First-principles data

## monoclinic hafnium oxide (space group P2$_1$/c), N$_{O}$-Ta$_{Hf}$ associate, net charge +1, electron spin 1/2, host O site with 3 bonds to Hf averaging 2.08 Å, symmetry close to C1
HSE results
remark: this charge is never the stable one
total net spin on hafnium atoms: 0.00 electrons
total net spin on nitrogen atoms: 0.83 electrons
total net spin on oxygen atoms: 0.18 electrons
total net spin on tantalum atoms: -0.01 electrons